First-principles data

vdW-DF-cx run on Pd5Au [P4/mmm] finished: density of states within about 0.2 eV of the Fermi level = 1.717 states/eV per atom
DFT (PBEsol) run on TaCoNi₂Al₄ [#123] finished: density of states within about 0.2 eV of the Fermi level = 0.426 states/eV per atom, spin polarisation near the Fermi level = 0.12 %, largest spin moment on one atom = 0.792 μB
DFT (r2SCAN) run on Zr₄RuSi₄ [#12], +2.4% [010]/[001] shear strain finished: density of states within about 0.2 eV of the Fermi level = 0.431 states/eV per atom, energy relative to the unstrained cell = 4.580 meV/atom, shear stress = 3.576 GPa
DFT (r2SCAN) run on In₃AlNAs₃ [#156], at the lattice parameters of Ga₃AlNAs₃ finished: density of states within about 0.2 eV of the Fermi level = 0.059 states/eV per atom
r2SCAN+rVV10 run on La₂Cr₂CSi₂ [#139], 4 GPa finished: density of states within about 0.2 eV of the Fermi level = 0.758 states/eV per atom
WC run on PtPd₂Tl [#123], (001) in-plane biaxial strain of +1.6% finished: density of states within about 0.2 eV of the Fermi level = 0.826 states/eV per atom, mean Fermi velocity = 3.393 10⁵ m/s
DFT (r2SCAN) run on IrAl₂ [#225], [111] axis strained uniaxially by -1% finished: density of states within about 0.2 eV of the Fermi level = 0.397 states/eV per atom, mean Fermi velocity = 8.944 10⁵ m/s, energy relative to the unstrained cell = 0.744 meV/atom, uniaxial stress, positive in tension = -1.449 GPa
r2SCAN-L run on TaNbW₆ [#123], (001) in-plane biaxial strain of +1% (remark: doubtful: the k-mesh, or the interpolation on it, may be too coarse) finished: density of states within about 0.2 eV of the Fermi level = 0.376 states/eV per atom
hybrid DFT (HSE06) run on BiTe [#194] (remark: doubtful) finished: density of states within about 0.2 eV of the Fermi level = 0.463 states/eV per atom
DFT (r2SCAN) run on Ti3TaRu3Co [P4mm] finished: density of states within about 0.2 eV of the Fermi level = 0.361 states/eV per atom, spin polarisation near the Fermi level = 32.35 %, largest spin moment on one atom = 1.648 μB, orbital moment of the most magnetic element = 0.072 μB
r2SCAN-L run on BaAg₂AlSe₄ [#23] finished: density of states within about 0.2 eV of the Fermi level = 0.376 states/eV per atom
LDA+U run on AuCuFe₂O₄ [#187], at the lattice parameters of AgCuFe₂O₄ (remark: doubtful: a control may not isolate what it is meant to, or may not be quite as described) finished: density of states within about 0.2 eV of the Fermi level = 0.124 states/eV per atom, spin polarisation near the Fermi level = -36.08 %, largest spin moment on one atom = 4.076 μB